{"formula": "La₂MgPt₃Al₄", "sg": "#115", "xc": "r2SCAN", "D(EF) with spin-orbit interaction [per eV per atom]": 0.59, "cohesive energy including spin-orbit coupling [eV atom⁻¹]": 4.90}
{"formula": "Ta₆CoRh₅", "sg": "#71", "xc": "r2SCAN", "logarithmic volume derivative of the magnetic moment": 3.85, "K [GPa]": 242}
{"formula": "Ba₂Cu₂Ga", "sg": "#166", "xc": "r2SCAN+rVV10", "bare intraband plasma frequency ħω_p [eV]": 3.79, "unscreened plasma energy (minimum over polarisation directions) [eV]": 2.34, "energy of the lowest plasmon mode [eV]": 8.87, "localised surface plasmon Q factor (−ε1/ε2) for 633 nm light": 0.33, "total solar absorptance of an opaque surface [%]": 44, "luminous transmittance of a 10 nm thick film [%]": 42}
{"formula": "ScMg₂", "sg": "#139", "xc": "r2SCAN", "imaginary part of the dielectric constant due to interband transitions at 0.5 eV": 32, "imaginary part of the dielectric constant due to interband transitions at 0.75 eV": 30, "imaginary part of the dielectric constant due to interband transitions at 1 eV": 41, "imaginary part of the dielectric constant due to interband transitions at 1.25 eV": 32, "imaginary part of the dielectric constant due to interband transitions at 1.5 eV": 20, "imaginary part of the dielectric constant due to interband transitions at 2 eV": 13}